First-principles data

Q: What does r²SCAN give for In₄Ni₃(001) in C2/m (14.7-Å-thick slab)?
A: The vacuum work function is 4.22 eV.

Q: What does GGA-PBEsol give for Sb substituting for Bi in BiCl₆Cu₂Tl in R3̄ (1-in-4 replacement)?
A: The energy of substitution is 0.54 eV.

Q: What does HSEsol give for the (110) surface of Ti3MoGa2 in P4/mmm (11.3 Å film) (remark: doubtful: it includes the strain energy of another functional's geometry)?
A: The γ_surf is 2.25 J/m².

Task: estimate the r²SCAN result for a neutral Ti vacancy (site 3 of 4) in Ti3Se5 in P-1 (32-atom cell).
Answer: mean outward relaxation of the nearest neighbours around the defect -0.008 Å and maximum change in position of a host atom 0.237 Å

Q: What does HISS give for Al₂Co₃Hf₃InIr₃ in Imm2?
A: The net magnetic moment μ is 0.25 μB per atom.

Task: estimate the optPBE-vdW result for neutral antisite Ru on the Li sublattice in Ca₂LiO₆Ru in P2₁/c (40-site supercell).
Answer: N(E) within ~0.4 eV of EF 0.496 states/eV per atom, spin polarisation near the Fermi level 37.45 %, net spin magnetisation per cell 7.774 Bohr magnetons and maximum local spin moment 1.082 Bohr magnetons

Q: What does HSE give for Co₅FeZn₂ in I4/mmm?
A: The calculated band gap is 0.00 eV.

Task: estimate the rVV10 result for a sheet of ScOBr in Pmmn (2 layers).
Answer: CBM depth below vacuum 4.13 eV

Q: What does r²SCAN give for CrFeCo4 in P-1 (remark: doubtful)?
A: The net magnetic moment μ is 0.97 μB per atom.

Q: What does HSE give for N substituting for C (site 1 of 3) in Zr4NbC5 in R-3m (2.86% N)?
A: The N(E) within ~0.4 eV of EF is 0.184 states/eV per atom.

Q: What does LDA give for Ti2Co2NiSi4 in P-3m1?
A: The calculated band gap is 0.00 eV.

Q: What does r2SCAN+SOC give for the (111) surface of Fr2TaCl6 in Fm-3m (18.0 Å film)?
A: The γ_surf is 0.09 J/m².

Task: estimate the r2SCAN+rVV10 result for GeSi₂Sn in Fmm2.
Answer: calculated band gap 0.00 eV

Q: What does r2SCAN+rVV10 give for a neutral Mn vacancy in MnO₂S₂Sr₂Zn in Cm (32-site supercell)?
A: The net spin magnetisation per cell is 5 Bohr magnetons and the maximum local spin moment is 3.546 Bohr magnetons.

Task: estimate the B1WC result for S substituting for O (site 3 of 5) in BTO in C222₁ (1-in-18 replacement).
Answer: calculated widest gap in the density of states around EF 2.298 eV and calculated occupied-unoccupied gap 2.298 eV
Measurements on undoped BaTiO3 (tetragonal, P4mm) find a band gap of 3.2 eV (approximate).

Task: estimate the r2SCAN+D3(BJ)-ATM result for FeSi-type GaPd(001) (9.8-Å-thick slab).
Answer: vacuum work function 4.47 eV